First-principles data

SnZrS2Se2 in P2/m by PBE+D3(BJ) → average of the 6 shortest interatomic distances from the Zr site 2.655 angstrom
VCuI2F in C2/m by DFT-HSE06 → maximum atom-resolved spin moment 2.113 Bohr magnetons